At the RPBE//rev-vdW-DF2 level, H₂O coadsorbed with EtCp on Ru(0001) (EtCp preadsorbed at 1.9 nm⁻²) (1.59 nm² cell) (remark: the same calculation in rev-vdW-DF2 missed its lab check on clean surfaces) shows an adsorption energy (negative if bound) of 0.17 eV. According to rev-vdW-DF2//r²SCAN+rVV10, bis(cyclopentadienyl)ruthenium adsorbed on a full inhibitor layer of butylphosphonic acid (bound by BuPO3H2 → PC4H10O3* + ½ H2; 5.6 per nm²), less one molecule per cell, on clean (100)-oriented TiN surface (1.78 nm² cell) (remark: not checked against measurements) has a molecular adsorption energy (negative if bound) of -0.55 eV. At the r²SCAN+rVV10 level, the reaction Si2H6(g) → SiH3* + SiH3* (dissociative adsorption) at the two atoms of the upper terrace's last dimer (bare Si and bare Si) on otherwise H-terminated Si(001)-(2×1) with rebonded SB steps (4.73 nm² cell) shows a length of the new Si-Si bond in the product (shorter of two) of 2.34 Å and a length of the new Si-Si bond in the product (longer of two) of 2.34 Å. According to rev-vdW-DF2, Al(C₂H₇N)H₃(s) (C₂H₇N = CNC in SMILES notation) (molecular crystal, space group P21/c, 4 formula units per primitive cell) (remark: this method missed its lab check on differences between like compounds; probably too high, as the crystal has no thermal expansion or disorder) has a sublimation entropy at 298 K and 1 bar of 184 J/(mol K). According to HSE06 hybrid DFT, Mn on Si's site in 4H-SiC (space group P63mc) (4H polytype, charge -1, spin 2, on the quasi-cubic site of Si, about Cs symmetry, nucleus: Si with 4 C at 1.85 to 1.90 Å, 3.12 Å from the atom with the most spin, mean of 2 alike) (remark: the isotropic part lacks core polarization) has a principal ²⁹Si hyperfine value (smallest in size) of -8.73 MHz, a principal ²⁹Si hyperfine value (middle in size) of -9.09 MHz and a principal ²⁹Si hyperfine value (largest in size) of -11.0 MHz. According to r²SCAN+rVV10 on rescaled rev-vdW-DF2 geometries, subsurface H interstitial at the Si-terminated IrSi(011) surface (axes b < a < c, 1.3 H atoms/nm², most stable site up to 2.15 Å deep) (remark: the same calculation in rev-vdW-DF2 missed its lab check on pure metals) has an absorption energy (H taken from gaseous ½ H2, negative if exothermic) of 0.65 eV and an energy relative to H on the surface of 1.17 eV. According to transition-state theory on optB88-vdW//r²SCAN+rVV10, the reaction O-H* + MoF6 → O-MoF5* + HF at a full inhibitor layer of bis(dimethylamino)dimethylsilane (bound by SiMe2(NMe2)2 + H* → SiC4H12N* + C2H7N; 2.1 per nm²), less one molecule per cell, on a-SiO₂ with a surface OH coverage of 4.1 per nm² (1.45 nm² cell, gas at 10 Pa) (remark: not checked against measurements; its electronic state is in doubt; one patch of a glass that a learned potential made; the reference layer relaxed to a lower form; the slab has a lower form; with estimated vibrations) has a log10 of the net rate per site in s⁻¹, ignoring competing reactions (250 °C) of -4.3, a log10 of the net rate per site in s⁻¹, ignoring competing reactions (400 °C) of -3.2 and a log10 of the net rate per site in s⁻¹, ignoring competing reactions (550 °C) of -2.5. At the r2SCAN meta-GGA level, an O vacancy (VO) in alpha-tin monoxide (charge 0) (remark: the vacancy's electrons may be shared out unevenly) shows a Bader charge of Sn (mean over 4 atoms 2.2 Å from the defect's centre) of 0.99 e, a Bader charge of O (mean over 4 atoms 2.7 Å from the defect's centre) of -1.32 e, a Bader charge of O (mean over 4 atoms 3.8 Å from the defect's centre) of -1.31 e and a Bader charge of Sn (mean over 4 atoms 4.3 Å from the defect's centre) of 1.32 e. According to harmonic transition-state theory on RPBE//rev-vdW-DF2, the elementary step SiBrN(CH₃)₂* + * → N(CH₃)₂* + SiBr* on tetragonal MoSi₂(112) with Si termination has a log10 of the forward rate constant in s⁻¹ (200 °C) of 12.8, a log10 of the forward rate constant in s⁻¹ (300 °C) of 12.8 and a log10 of the forward rate constant in s⁻¹ (400 °C) of 12.9. At the harmonic transition-state theory on r²SCAN+rVV10//rev-vdW-DF2 level, the reaction Mo((CH3)3CN)2(NH2)* → Mo((CH3)3CNH)((CH3)3CN)(NH)* on Mo/N-terminated β-Mo2N(001) (remark: the same calculation in rev-vdW-DF2 missed its lab check on barriers; the program warned about an electronic state) shows a log10 of the forward rate constant in s⁻¹ (200 °C) of -0.1, a log10 of the forward rate constant in s⁻¹ (300 °C) of 2.3, a log10 of the forward rate constant in s⁻¹ (400 °C) of 4.0 and a log10 of the backward rate constant in s⁻¹ (300 °C) of 4.0. According to HSE06 ΔSCF on r²SCAN geometries, a Zn atom (neighbours O at 1.91, 1.92, 1.96 and 1.97 Å; nearest metal Ga at 2.83 Å) in low-density non-crystalline InGaZnO₄ (mass density 5.53 g/cm³) (defect-free, quenched sample 1) (remark: not checked against measurements; a learned potential made the glass) has a core-level Zn 2p binding-energy shift (relative to its element's mean in the defect-free film) of -0.28 eV. At the scalar-relativistic r²SCAN level, an isolated neutral B–Mn atom pair (lowest electronic state found, the interaction energy over the bare nuclei's repulsion) (remark: not checked against measurements) shows a screening function (0.1 Å apart) of 0.503, a screening function (0.125 Å apart) of 0.440, a screening function (0.15 Å apart) of 0.388, a screening function (0.2 Å apart) of 0.300, a screening function (0.25 Å apart) of 0.233 and a screening function (0.3 Å apart) of 0.182.